Simulation summary

bilayer of GaSe-type GaInSe2 (Se-Ga-In-Se from the bottom) on GaSe-type GaInSe2 (Se-In-Ga-Se from the bottom) in AbbA CbbC stacking, sites lettered from the bottom, anions in capitals by rev-vdW-DF2 (remark: not checked against measurements; sensitive to the choice of valence shells) => energy relative to AbbA BaaB stacking -9.98 meV per unit cell, interlayer spacing between the facing atomic planes 3.057 Å
antiparallel bilayer of GaSe-type AlSe on GaSe with its upper layer shifted 1/6 of the cell's long diagonal from AbbA AccA stacking, sites lettered from the bottom, anions in capitals, strained to a common lattice, AbbA BaaB is at 1/3 by r2SCAN+rVV10 (remark: not checked against measurements) => energy relative to AbbA BaaB stacking 38.68 meV per unit cell, interlayer spacing between the facing atomic planes 3.694 Å, electrostatic potential step (vacuum above minus below) 19.0 mV